Calculated properties

We ran LAK on r2SCAN geometries on an O atom (bonded to 2 In and 1 Zn; 2.71 Å from the defect) at an O vacancy holding one H (charge +1; as H on metal; the missing O was bonded to 1 Ga and 3 Zn; nearest metals Ga at 1.8 Å, Zn at 2.1 Å, Zn at 2.3 Å, Zn at 2.8 Å and Zn at 2.9 Å) in amorphous InGaZnO4 quenched at 270 K/ps (remark: such values missed their lab check; a learned potential made the glass) and found that its quadrupole coupling C_Q of ¹⁷O is 3.89 MHz.